Simulation summary

Calculations on ordered Fe2Ga0.75Al0.25 [Imm2] with r2SCAN meta-GGA yield a V/N of 12.5 A^3/atom.